PrH3 (praseodymium(III) hydride) [Pmmn], (001)-oriented surface
functional: r²SCAN
surface energy: 0.86 J/m2

NbTcO4 (100) surface [I41md]
functional: r²SCAN
surface energy: 1.25 J/m2

Pd2PtCuHg2 (001) surface [P4mm]
functional: r²SCAN
surface energy: 1.19 J/m2

Na3VO4·3H2O (12-32) surface [R3]
functional: r²SCAN
surface energy: 0.51 J/m2